| compound | system | method | remark | ²⁷Al isotropic hyperfine coupling constant [MHz] | b(²⁷Al) = (A_∥ − A_iso)/2 [MHz] |
|---|---|---|---|---|---|
| aluminum nitride | B substituting for Al complexed with Ga substituting for Al (B_Al–Ga_Al), charge +1, spin 1/2, about C1 symmetry, nucleus: Al with 4 N at 1.86 to 1.88 Å, 1.88 Å from the atom with the most spin, the lower in isotropic coupling's size of 2 such | r²SCAN on HSE06 geometries | the isotropic part lacks core polarization | -29.0 | 0.93 |
| corundum (alumina) | Ge substituting for Al complexed with N substituting for O (Ge_Al–N_O), charge +1, spin 1/2, about C1 symmetry, nucleus: Al with 5 O at 1.86 to 1.98 Å and 1 N at 1.92 Å, 1.92 Å from the atom with the most spin | DD-PBE0 on HSE06 geometries | the isotropic part lacks core polarization | -21.9 | 1.15 |